{"formula": "VMg₃O₄", "sg": "Pm3̄m", "xc": "PBEsol", "maximum local spin moment [Bohr magnetons]": 1.997}
{"formula": "Hf2TiCN2", "sg": "Imm2", "case": "+2.25% biaxial strain in the (001) plane, other dimensions held", "xc": "LAK", "mean density of states in a window of roughly ±0.2 eV centred on E_F [states/eV per atom]": 0.322}
{"formula": "Ru₂TiWO₈", "sg": "P2/m", "xc": "PBEsol", "mean atomic volume [Å³/atom]": 10.6}
{"formula": "ordered AuCl₀.₆Br₀.₄", "sg": "Immm", "xc": "PBEsol", "volumetric mass density [g cm⁻³]": 9.676, "length of lattice vector c [Å]": 17.32, "mean bond length between the Au site and its 6 nearest neighbours [Å]": 2.798}
{"formula": "SnCsClI₂", "sg": "Pmmm", "xc": "HSE06", "calculated smallest direct gap [eV]": 2.467}
{"formula": "SnSi3", "sg": "P-4m2", "xc": "LDA", "mean atomic volume [Å³/atom]": 22.7}
{"formula": "ordered Sc₀.₈In₀.₂N", "sg": "R3̄m", "case": "+1.5% (101̄0) biaxial strain, out-of-plane dimension fixed", "xc": "PBE", "remark": "doubtful: the result may have an error that comes from the set-up or the analysis", "electron effective mass m* [mₑ]": 0.38}
{"formula": "Hf2SiGeO8", "sg": "P2/m", "xc": "PBEsol", "static relative permittivity": 22.5}